Calculated properties

| Crystal | Case | Method | Remark | ΔEB(C 1s) vs. gas-phase CpZr[N(CH3)2]3 (C bonded to 3 H and N) [eV] | Initial-state part of the C 1s shift (relative to C bonded to 3 H and N in gaseous ZrCp(NMe2)3) [eV] | Final-state (screening) part of the C 1s shift relative to C bonded to 3 H and N in gaseous ZrCp(NMe2)3 [eV] |
|---|---|---|---|---|---|---|
| hydroxylated m-HfO₂(1̄11) slab with 2.3 singly coordinated and 2.3 bridge-bonded OH groups per nm² of surface | C atom (in C7H12NOZr; bonded to 3 H and N; one of 2 alike) of the adsorbed product of the step O-Zr(C5H5)(NMe2)2* + H2O → O-Zr(C5H5)(NMe2)(OH)* + HNMe2 (earlier: ZrCp(NMe2)3 binds at O-H and loses NMe2 as HNMe2), θ = 0.76 nm⁻² | r2SCAN ΔSCF on r2SCAN+rVV10 geometries | not checked against measurements; the product may have lower forms | -0.45 | 0.59 | -1.04 |